DFT results

[r2SCAN+SOC] Nb6TeS in F4132, no. 210, 2/2 SL: average volume per atom = 17.2 Å³ per atom
[DFT (PBEsol)] PtNi3 in I4/mmm, no. 139: average volume per atom = 11.6 Å³ per atom
[r2SCAN meta-GGA] LuY in P-6m2, no. 187, 3/3 SL: density of states within about 0.4 eV of the Fermi energy = 1.558 states/eV per atom
[EAM (force field)] Co8NiPd in Pmmn, 2 + 2 superlattice: average volume per atom = 11.6 Å³ per atom
[DFT (PBEsol)] Al2Au2Ba in P4/nmm, no. 129: average volume per atom = 22.0 Å³ per atom
[DFT (PBEsol)] TmNaSe2 in R-3m, no. 166: density of states within about 0.4 eV of the Fermi energy = 1.809 states/eV per atom, spin polarisation of the electronic states near the Fermi level = -84.27 %, largest on-site spin moment = 1.583 μ_B
[DFT (PBEsol)] ZrPdPtSiGe in C222, 2 + 2 superlattice: average volume per atom = 16.3 Å³ per atom
[SCAN] scheelite-type calcium molybdate in I41/a, no. 88 (remark: doubtful: it includes the strain energy of another functional's geometry): heat of formation = -2.82 eV per atom; vs measured: formation enthalpy -1544.6 kJ/mol (298 K)